Computed values

Ir<sub>2</sub>Rh<sub>3</sub> [P2<sub>1</sub>/m, No. 11], (010) facet, 5.7 Å film; TM (remark: doubtful); density of states N(E) averaged over approximately E<sub>F</sub> ± 0.2 eV: 1.510 states/eV per atom
Ta<sub>4</sub>Nb<sub>5</sub> [P-3m1, No. 164], (10-10) facet, 8.0 Å film; r2SCAN+SOC; density of states N(E) averaged over approximately E<sub>F</sub> ± 0.2 eV: 1.248 states/eV per atom
NiNb<sub>2</sub>S<sub>4</sub>Se<sub>2</sub> [C2/m, No. 12], two-dimensional crystal, 2 layers; HSE06+D3(BJ) (remark: doubtful); electron work function: 5.54 eV
Y<sub>3</sub>TiGa<sub>12</sub> [P4/mmm, No. 123], neutral titanium on the yttrium site (TiY) (site 1 of 2), 32-atom cell; r2SCAN+SOC; density of states N(E) averaged over approximately E<sub>F</sub> ± 0.4 eV: 0.400 states/eV per atom
La<sub>3</sub>Ag<sub>2</sub>Zn [P4/mmm, No. 123]; r2SCAN+SOC; density of states N(E) averaged over approximately E<sub>F</sub> ± 0.2 eV: 0.855 states/eV per atom
WRh, (110) film, about 8 Å thick ({100} on the underlying cubic axes), with Co for the outermost Rh; PBEsol; average distance from each atom to its closest neighbor: 2.552 Å; vertical distance between the top and bottom atoms: 5.506 Å; nearest-neighbour distance from a substitution site to the rest of the slab: 2.531 Å
MgTiO<sub>3</sub> [P-1, No. 2], (100) facet, 10.0 Å film; HSE06; calculated electronic band gap: 5.22 eV [measured: bulk MgTiO3 (geikielite, R-3): band gap 3.7 eV]
La3P2 [R-3m], (11-20) surface, 8.3 Å film; HSE06 (remark: doubtful: it includes the strain energy of another functional's geometry); surface energy σ: 0.97 J/m2
Ga<sub>2</sub>Se<sub>2</sub>Te [I4<sub>1</sub>md, No. 109], sulfur at the selenium position (SSe), 1 in 12; r2SCAN; ΔE<sub>sub</sub>: -0.20 eV
In<sub>7</sub>PbO<sub>12</sub> [P1, No. 1], close pair; MACE-MPA-0+D3(BJ) (machine-learned potential); pair binding energy (negative = bound): 0.068 eV
BeOsSi [I4mm, No. 107]; PBEsol; atomic volume: 11.3 Å³/atom
La<sub>4</sub>HfAs<sub>5</sub> [I4, No. 79], (100) facet, 9.4 Å film; r2SCAN; electron work function: 3.07 eV
TaNbW<sub>2</sub>S<sub>8</sub> [P-6m2, No. 187], neutral tungsten vacancy (VW), 48-atom cell; optB88-vdW; density of states N(E) averaged over approximately E<sub>F</sub> ± 0.4 eV: 0.502 states/eV per atom
Fe4Rh5Zn [P4/mmm], (110) surface, 8.4 Å film; r2SCAN+rVV10; density of states N(E) averaged over approximately E<sub>F</sub> ± 0.2 eV: 0.434 states/eV per atom; electron spin polarization in an energy window around E<sub>F</sub>: -43.07 %; maximum site-projected spin moment: 3.486 Bohr magnetons
Mg<sub>2</sub>Al<sub>3</sub>GaO<sub>8</sub> [Cm, No. 8], neutral aluminum vacancy (VAl) (4-fold site), 56-atom cell; HSE06; average outward displacement of the defect's nearest neighbors: 0.295 Å; maximum host-atom displacement: 0.315 Å
Mg<sub>4</sub>BeZnS<sub>4</sub>Se<sub>2</sub> [Amm2, No. 38]; PBEsol; mean bond length at the Be site for 6-fold coordination: 2.525 Å